Y2Cu3As4 (R-3m) by r²SCAN+rVV10 => density ρ 6.26 g/cm^3, formation energy with respect to competing phases 233 meV per atom, atomisation energy per atom 4.32 eV atom⁻¹, total DOS at the Fermi energy 0.36 per eV per atom
Al5BiP4 (P21, No. 4) by DFT (r2SCAN) => density ρ 3.47 g/cm^3, formation energy with respect to competing phases 48 meV per atom, atomisation energy per atom 3.93 eV atom⁻¹